Computed values

trigonal Rb2PtC2 [P-3m1, no. 164] | TPSS (remark: doubtful) | orientationally averaged effective hole mass (harmonic average) 0.476 mₑ
cubic LiWO3 [Pm-3m, no. 221] | DFT (PBEsol) (remark: doubtful) | mean density of states in a window of roughly ±0.2 eV centred on EF 0.193 states/eV per atom
orthorhombic Rb2FeZn4Sb4 [Cmcm, no. 63] | DFT (PBE) | maximum spin magnetic moment on a single atom 2.890 μ_B
rhombohedral HgMnTe2 [R3m, no. 160], in the unit cell of CdMnTe2 | DFT (PBEsol) (remark: doubtful: the smearing may have much effect on the result) | net spin moment 1.25 μB per atom
monoclinic Sn3PbGe4Si4 [Cm, no. 8] | revTPSS | mean density of states in a window of roughly ±0.4 eV centred on EF 0.063 states/eV per atom
tetragonal La2TiRuO6 [P4/mmm, no. 123] | DFT (r2SCAN) (remark: doubtful: it includes the strain energy of another functional's geometry) | ΔEf -2.97 eV per atom
hexagonal MnBi [P6_3/mmc, no. 194], +2.4% (0001) biaxial strain | DFT (PBEsol) (remark: doubtful) | strain energy 9.100 meV/atom
KInHf2O6 [P4/mmm], at 7.5 GPa | DFT (r2SCAN) | average volume per atom 12.8 Å³ per atom